The (110) facet of zinc blende cadmium(II) sulfide (film 8.2 angstroms in thickness) was studied in PBEsol, where its mean distance to the closest neighbouring atom equals 2.464 angstrom, its separation of the film's two opposite outermost atomic planes equals 6.531 angstrom and its shortest interatomic contact equals 2.449 angstrom.
The (100) facet of tetragonal caesium superoxide (film 4.5 angstroms in thickness) was studied in PBE, where its mean distance to the closest neighbouring atom equals 1.889 angstrom, its separation of the film's two opposite outermost atomic planes equals 1.964 angstrom and its shortest interatomic contact equals 1.340 angstrom.
The (11-20) facet of trigonal NiZnInBi (P3m1) (film 8.6 angstroms in thickness) was studied in PBEsol, where its mean distance to the closest neighbouring atom equals 2.538 angstrom, its separation of the film's two opposite outermost atomic planes equals 7.029 angstrom and its shortest interatomic contact equals 2.448 angstrom.
The (110) facet of tetragonal Cu4Zn (I4/m) (film 4.1 angstroms in thickness) was studied in PBE, where its mean distance to the closest neighbouring atom equals 2.481 angstrom, its separation of the film's two opposite outermost atomic planes equals 2.932 angstrom and its shortest interatomic contact equals 2.478 angstrom.